Simulation summary

| compound | system | theory | lowest energy found relative to the nearest pair (charge -3, 4.54 Å apart) [eV] |
|---|---|---|---|
| baddeleyite-type HfO₂ | complex formed by a Ca-for-Hf substitution and a La-for-Hf substitution | r2SCAN | -0.09 |